Simulation summary

We ran DFT-PBEsol on FrK2AgAu2Bi2 (C2/m) and found that its G_VRH is 11.09 GPa, its VRH Young's modulus is 28.17 GPa, its frequency of the highest optical mode at Γ in the computed cell is 169.0 cm-1, its mixing enthalpy with respect to R-3m FrK2Au3Bi2 and R-3m FrK2Ag3Bi2 is -5.999 meV per atom, its νH is 0.270 and its polycrystalline longitudinal elastic wave velocity vl is 2.119 km/s. We ran SevenNet-0 (machine-learned potential) on Ti2Ru3Sb2 (R3m) and found that its G_VRH is 27.86 GPa, its VRH Young's modulus is 79.07 GPa, its elastic stiffness coefficient c11 is 218.3 GPa, its elastic stiffness coefficient c12 is 153.1 GPa, its elastic stiffness coefficient c13 is 136.3 GPa and its elastic stiffness coefficient c33 is 186.4 GPa. When Zr3Au3Cu2 (P-62m) is calculated with SevenNet-l3i5 (machine-learned potential) (remark: doubtful: it relaxed to a cell whose proportions differ from the given one's by over 8%), the G_VRH is 33.75 GPa, the VRH Young's modulus is 92.49 GPa, the elastic stiffness coefficient c11 is 165.9 GPa, the elastic stiffness coefficient c12 is 104.0 GPa, the elastic stiffness coefficient c13 is 100.8 GPa and the elastic stiffness coefficient c33 is 135.6 GPa. When ScIn2N3 (Immm) is calculated with DFT-PBEsol, the G_VRH is 105.2 GPa, the VRH Young's modulus is 266.2 GPa, the νH is 0.265, the polycrystalline longitudinal elastic wave velocity vl is 6.757 km/s, the transverse elastic wave velocity in the polycrystal is 3.820 km/s and the Debye temperature from elastic constants is 550.2 K. We ran GFN1-xTB (tight binding) on Bi4STe4Se (Cm) and found that its G_VRH is 25.75 GPa, its VRH Young's modulus is 68.59 GPa, its frequency of the highest optical mode at Γ in the computed cell is 248.5 cm-1, its mixing enthalpy with respect to Cm Bi4STe5 and Cm Bi4SSe5 is -10.70 meV per atom, its νH is 0.332 and its polycrystalline longitudinal elastic wave velocity vl is 3.424 km/s. When K2Ir2Te3Se (Cm) is calculated with MACE-MPA-0 (machine-learned potential), the G_VRH is 23.39 GPa, the VRH Young's modulus is 60.23 GPa, the frequency of the highest optical mode at Γ in the computed cell is 179.5 cm-1, the mixing enthalpy with respect to R-3m KIrTe2 and R-3m KIrSe2 is 13.06 meV per atom, the νH is 0.288 and the polycrystalline longitudinal elastic wave velocity vl is 3.337 km/s. When Ba3CaRu4O12 (Amm2) is calculated with SevenNet-0 (machine-learned potential), the G_VRH is 48.27 GPa, the VRH Young's modulus is 130.3 GPa, the frequency of the highest optical mode at Γ in the computed cell is 518.5 cm-1, the mixing enthalpy with respect to Pnma CaRuO3 and Pnma BaRuO3 is 27.81 meV per atom, the νH is 0.349 and the polycrystalline longitudinal elastic wave velocity vl is 5.608 km/s. We ran PET-OMat-S (machine-learned potential) on VSnGe (P3212) and found that its G_VRH is 64.65 GPa, its VRH Young's modulus is 164.6 GPa, its frequency of the highest optical mode at Γ in the computed cell is 246.1 cm-1, its mixing enthalpy with respect to P6222 VGe2 and P6222 VSn2 is 42.22 meV per atom, its νH is 0.273 and its polycrystalline longitudinal elastic wave velocity vl is 5.165 km/s. We ran PET-OMat-S (machine-learned potential) on ZrHf2Se (Cmcm) and found that its G_VRH is 47.06 GPa, its VRH Young's modulus is 124.4 GPa, its frequency of the highest optical mode at Γ in the computed cell is 206.6 cm-1, its νH is 0.321, its polycrystalline longitudinal elastic wave velocity vl is 4.086 km/s and its transverse elastic wave velocity in the polycrystal is 2.096 km/s. When Cs2AgF5 (P4/mmm) is calculated with SevenNet-l3i5 (machine-learned potential) (remark: doubtful: it relaxed to a cell whose proportions differ from the given one's by over 8%), the G_VRH is 6.16 GPa, the VRH Young's modulus is 16.23 GPa, the elastic stiffness coefficient c11 is 23.80 GPa, the elastic stiffness coefficient c12 is 4.11 GPa, the elastic stiffness coefficient c13 is 12.46 GPa and the elastic stiffness coefficient c33 is 36.22 GPa. We ran MACE-MPA-0 (machine-learned potential) on MnFe2Co2 (Fmmm) and found that its G_VRH is 47.91 GPa, its VRH Young's modulus is 130.1 GPa, its νH is 0.357, its polycrystalline longitudinal elastic wave velocity vl is 5.107 km/s, its transverse elastic wave velocity in the polycrystal is 2.406 km/s and its Debye temperature from elastic constants is 358.0 K. When HfTi2V2N5 (I4/mmm) is calculated with MACE-MPA-0 (machine-learned potential), the G_VRH is 127.1 GPa, the VRH Young's modulus is 326.5 GPa, the elastic stiffness coefficient c11 is 462.7 GPa, the elastic stiffness coefficient c12 is 208.8 GPa, the elastic stiffness coefficient c13 is 142.6 GPa and the elastic stiffness coefficient c33 is 384.3 GPa. When HfMn2Pt9 (P4/mmm) is calculated with PET-OMat-S (machine-learned potential), the G_VRH is 79.27 GPa, the VRH Young's modulus is 209.2 GPa, the elastic stiffness coefficient c11 is 264.8 GPa, the elastic stiffness coefficient c12 is 161.7 GPa, the elastic stiffness coefficient c13 is 157.5 GPa and the elastic stiffness coefficient c33 is 255.8 GPa. We ran PET-OMat-S (machine-learned potential) on Fe5As4 (Imm2) and found that its G_VRH is 58.69 GPa, its VRH Young's modulus is 152.9 GPa, its frequency of the highest optical mode at Γ in the computed cell is 295.9 cm-1, its νH is 0.302, its polycrystalline longitudinal elastic wave velocity vl is 5.188 km/s and its transverse elastic wave velocity in the polycrystal is 2.761 km/s. When Ca3PBr3 (Pm-3m) is calculated with PET-OMat-S (machine-learned potential), the G_VRH is 23.61 GPa, the VRH Young's modulus is 58.30 GPa, the elastic stiffness coefficient c11 is 83.41 GPa, the elastic stiffness coefficient c12 is 13.23 GPa, the elastic stiffness coefficient c44 is 18.02 GPa and the νH is 0.235. We ran MACE-MPA-0 (machine-learned potential) on NiRhCo8Pt (Cm) and found that its G_VRH is 110.0 GPa, its VRH Young's modulus is 281.3 GPa, its frequency of the highest optical mode at Γ in the computed cell is 226.0 cm-1, its mixing enthalpy with respect to C2/m Rh2Co8Pt and C2/m Ni2Co8Pt is -1.151 meV per atom, its νH is 0.279 and its polycrystalline longitudinal elastic wave velocity vl is 5.825 km/s.